When a Ga atom (neighbours O at 1.83, 1.84 and 1.84 Å; H at 1.65 Å; nearest metal Zn at 2.88 Å; 1.65 Å from the defect) at an O vacancy holding one H (charge -1; as H on metal; the missing O was bonded to 1 Ga and 2 Zn; nearest metals Ga at 1.9 Å, Zn at 2.0 Å, Zn at 2.5 Å, Zn at 3.5 Å and Zn at 3.6 Å) in a-In–Ga–Zn–O with cation ratio In:Ga:Zn = 1:1:4 is calculated with LAK ΔSCF on r2SCAN geometries (remark: not checked against measurements; a learned potential made the glass; metals trap two of the electrons, and in HSE06 such forms are almost never as stable as charge +1; includes a lasting rearrangement of the glass; without the cell's charged background, about 0.2 eV higher per unit of positive charge), the Ga 2p BE shift vs. mean Ga BE of the defect-free film is 0.13 eV.